## triclinic Mg-Pt-Pd compound Mg<sub>2</sub>Pt<sub>3</sub>Pd<sub>8</sub> (P-1, No. 2), (0 1 0) face, d<sub>slab</sub> = 11.8 Å
DFT-PBEsol results
E<sub>vac</sub> − E<sub>F</sub>: 4.58 eV

## orthorhombic Ca-Zn-Sn compound Ca<sub>6</sub>Zn<sub>5</sub>Sn (Immm, No. 71), (1 0 0) face, d<sub>slab</sub> = 7.7 Å
r2SCAN+D3(BJ) results
E<sub>vac</sub> − E<sub>F</sub>: 3.21 eV

## orthorhombic Mn-Co compound MnCo<sub>2</sub> (Cmcm, No. 63), (0 0 1) face, d<sub>slab</sub> = 3.9 Å
PBEsol+SOC results
E<sub>vac</sub> − E<sub>F</sub>: 5.22 eV

## Pt-Ag compound PtAg<sub>5</sub>, slab cut parallel to the (10-10) plane, approximately 13 Å in thickness, {11-20}-oriented in the parent hexagonal frame, mercury in place of the outermost silver
GAM results
E<sub>vac</sub> − E<sub>F</sub>: 3.98 eV

## tetragonal Sc-Hf-Ni compound Sc<sub>4</sub>HfNi<sub>5</sub> (P4/mmm, No. 123), (1 0 1) face, d<sub>slab</sub> = 9.2 Å
DFT-HSE06 results
E<sub>vac</sub> − E<sub>F</sub>: 3.68 eV

## tetragonal W-Ir-Rh compound W<sub>2</sub>IrRh (P4/mmm, No. 123), (1 1 0) face, d<sub>slab</sub> = 3.9 Å
DFT-HSE06 results
E<sub>vac</sub> − E<sub>F</sub>: 4.56 eV

## LaPd2Ga (P63/mmc), (10-10) surface, 11.4 Å film
HISS results
E<sub>vac</sub> − E<sub>F</sub>: 3.34 eV

## tetragonal CuIn<sub>2</sub>AsSe<sub>2</sub> (I-4m2, No. 119), (1 0 0) face, d<sub>slab</sub> = 6.3 Å
DFT-PBEsol results
remark: doubtful
E<sub>vac</sub> − E<sub>F</sub>: 4.51 eV

## monoclinic Hf-Ni-Zn compound Hf<sub>2</sub>Ni<sub>2</sub>Zn<sub>3</sub> (C2/m, No. 12), (1 0 0) face, d<sub>slab</sub> = 8.2 Å
DFT (LDA) results
E<sub>vac</sub> − E<sub>F</sub>: 3.70 eV

## tetragonal Hf-Nb-Zn compound Hf<sub>4</sub>NbZn<sub>5</sub> (P4/mmm, No. 123), (1 0 1) face, d<sub>slab</sub> = 13.0 Å
r2SCAN+SOC results
E<sub>vac</sub> − E<sub>F</sub>: 4.03 eV

## Pd2AuSn4 (C2/m), (110) surface, 3.7 Å film
DFT-PBEsol results
E<sub>vac</sub> − E<sub>F</sub>: 4.41 eV

## monoclinic MoVS<sub>3</sub>Se (Pm, No. 6), 2D slab, 2L
HISS results
remark: doubtful
E<sub>vac</sub> − E<sub>F</sub>: 5.82 eV

## BaCaNi4Ge2 (P-6m2), (11-20) surface, 10.2 Å film
DFT-HSE06 results
E<sub>vac</sub> − E<sub>F</sub>: 3.19 eV

## tetragonal Y-Sc-Ir compound Y<sub>3</sub>ScIr<sub>4</sub> (P4/mmm, No. 123), (1 1 0) face, d<sub>slab</sub> = 11.6 Å
vdW-DF2 results
E<sub>vac</sub> − E<sub>F</sub>: 4.04 eV

## Fe4Ge, (110) film, about 9 Å thick, with Co for the outermost Fe
DFT-HSE06 results
remark: doubtful
E<sub>vac</sub> − E<sub>F</sub>: 4.03 eV

## tetragonal BaRuZnP (barium ruthenium zinc phosphide) (P4/nmm, No. 129), (1 0 0) face, d<sub>slab</sub> = 5.9 Å
optB88-vdW results
E<sub>vac</sub> − E<sub>F</sub>: 3.40 eV

## Hf2ZrCN2 (Immm), (010) surface, 11.4 Å film
DFT-HSE06 results
E<sub>vac</sub> − E<sub>F</sub>: 2.31 eV

## Pd<sub>2</sub>Te (palladium telluride), slab cut parallel to the (001) plane, t ≈ 12 Å, outermost Pd atoms replaced with Pt
DFT (LDA) results
E<sub>vac</sub> − E<sub>F</sub>: 5.25 eV

## Nb4GaGe (P4/mcc), (101) surface, 8.0 Å film
vdW-DF2 results
E<sub>vac</sub> − E<sub>F</sub>: 4.25 eV

## tetragonal Ti<sub>2</sub>Ge (titanium germanide) (P4/nmm, No. 129), (1 0 0) face, d<sub>slab</sub> = 11.0 Å
DFT-HSE06 results
E<sub>vac</sub> − E<sub>F</sub>: 3.84 eV

## CaPdAuGa2, (100) film, about 8 Å thick (on the ordered crystal's own axes), with Ag for the outermost Au
DFT-PBEsol results
E<sub>vac</sub> − E<sub>F</sub>: 3.90 eV

## Pd<sub>2</sub>AgSb (palladium silver antimonide), slab cut parallel to the (110) plane, slab thickness of about 9 Å, indexed in the ordered cell, Ag atoms nearest the surface replaced with Cu
DFT-HSE06 results
E<sub>vac</sub> − E<sub>F</sub>: 4.72 eV

## cubic Ti-Al compound TiAl<sub>12</sub> (Im-3, No. 204), (0 0 1) face, d<sub>slab</sub> = 3.8 Å
DFT-r2SCAN results
E<sub>vac</sub> − E<sub>F</sub>: 4.21 eV

## tetragonal Pd-Cu compound Pd<sub>5</sub>Cu<sub>4</sub> (I4/mmm, No. 139), (1 1 0) face, d<sub>slab</sub> = 11.4 Å
DFT-HSE06 results
E<sub>vac</sub> − E<sub>F</sub>: 4.92 eV

## Ag2Te2Se (C2/m), (100) surface, 3.5 Å film
DFT-HSE06 results
E<sub>vac</sub> − E<sub>F</sub>: 5.23 eV

## MgMnSi (P4/nmm), (100) surface, 3.8 Å film
HSEsol results
remark: doubtful
E<sub>vac</sub> − E<sub>F</sub>: 4.03 eV

## orthorhombic ordered Hf<sub>0.5</sub>Ti<sub>0.5</sub>Te<sub>2</sub> (Imma, No. 74), (1 1 0) face, d<sub>slab</sub> = 8.3 Å
DFT-PBEsol results
E<sub>vac</sub> − E<sub>F</sub>: 5.01 eV

## SnSi6C (Cm), (010) surface, 9.1 Å film
HSEsol results
E<sub>vac</sub> − E<sub>F</sub>: 4.84 eV

## TiTaCu (P4/nmm), (100) surface, 9.5 Å film
DFT-r2SCAN results
E<sub>vac</sub> − E<sub>F</sub>: 3.59 eV

## rhombohedral Ti<sub>2</sub>CAs (R-3m, No. 166), (11-20) face, d<sub>slab</sub> = 4.8 Å
DFT (LDA) results
E<sub>vac</sub> − E<sub>F</sub>: 4.54 eV

## monoclinic Sc<sub>2</sub>RuGeSi (C2/m, No. 12), (0 1 0) face, d<sub>slab</sub> = 6.1 Å
DFT-r2SCAN results
E<sub>vac</sub> − E<sub>F</sub>: 4.02 eV

## tetragonal Ba-Mg-Ag compound BaMgAg (P4/nmm, No. 129), (1 0 0) face, d<sub>slab</sub> = 9.4 Å
HSE12s results
E<sub>vac</sub> − E<sub>F</sub>: 2.75 eV